Crystal  Case  Functional  Distance from the Mo atom to its nearest neighbour, C (charge +3) [Å]  Displacement of the Mo atom from the lattice site (charge +3) [Å]  Distance from the Mo atom to its nearest neighbour, Si (charge +2) [Å]  Displacement of the Mo atom from the lattice site (charge +2) [Å]  Distance from the Mo atom to its nearest neighbour, Si (charge +1) [Å]  Displacement of the Mo atom from the lattice site (charge +1) [Å]
4H-silicon carbide  Mo_{C} center, lattice site of multiplicity 2 and Wyckoff letter b, bonded to 4 Si, bond lengths averaging 1.88 Å  r²SCAN  2.17  1.62  2.20  1.55  2.20  1.22